the nonpolar orthorhombic Pbcn polymorph of HfO2 (clamped to the polar phase's (101) plane at +1% biaxial strain, in its own lowest orientation) was studied in r2SCAN+rVV10, where its mean Bader charge of Hf equals 2.74 e and its mean Bader charge of O equals -1.37 e.